crystal; space group; functional; formation energy [eV/atom]
Mg1 Pd2 Pt1; P4/mmm, no. 123; GGA-PBEsol; -0.49